Simulation summary

Q: What does r2SCAN+rVV10 give for a free-standing (011) film of 8 cation layers cut from monoclinic (P21/c) Hf0.5Zr0.5O2 (Hf and Zr in alternate planes, with 3 NH3 taken up on each face per 38 Å² cell) (remark: not checked against measurements; sensitive to the arrangement of H)?
A: The mean bond length of NH₂ with 2 nearest-neighbour cations at the face of higher vacuum energy is 2.26 angstrom, the mean net charge per NH₂ from Bader analysis (bound to 2 cations, higher-vacuum-level face) is -0.63 e, the average bond length of NH₃ bonded to 1 cation on the surface with the higher vacuum level is 2.43 angstrom, the mean Bader charge on NH₃ coordinated to 1 cation on the higher-vacuum-level side is 0.04 e, the average bond length d_avg of O coordinated to 3 metal atoms at the surface with higher E_vac is 2.12 angstrom and the ⟨q_Bader⟩ of O bound to 3 cations at the higher-E_vac surface is -1.32 e.